{"compound": "methane", "space_group": "C2/c, No. 15", "system": "P = 8 GPa", "method": "PBEsol+D3(BJ)", "remark": "without LO-TO splitting", "top optical phonon [cm⁻¹]": 3164}
{"compound": "As7 Ca5 P1", "space_group": "Cm, No. 8", "method": "HSE", "theoretical band gap [eV]": 1.4}
{"compound": "rock salt barium monoxide", "space_group": "Fm-3m, No. 225", "method": "GGA-PBEsol", "shear modulus (Hill average) [GPa]": 37.65, "Young's modulus (Hill average) [GPa]": 97.30, "energy relative to the P63/mmc structure [meV/atom]": -2.99, "Poisson's ratio (Hill average)": 0.292, "longitudinal speed of sound in a polycrystal [km/s]": 4.563, "measured": "shear modulus 35.55 GPa (rock salt, single crystal, 298 K, Hill average from single-crystal constants, ultrasonic pulse), Poisson's ratio 0.297 (rock salt, 298 K, adiabatic, Hill average of single-crystal constants, ultrasonic pulse), longitudinal speed of sound 4.489 km/s (rock salt, 280 K, adiabatic, Hill average of single-crystal constants, ultrasonic pulse)"}
{"compound": "Ta4WCr", "space_group": "P4/mmm", "method": "PET-OMat-S (machine-learned potential)", "lowest optical phonon at the zone centre (negative if imaginary) [cm⁻¹]": 46.72}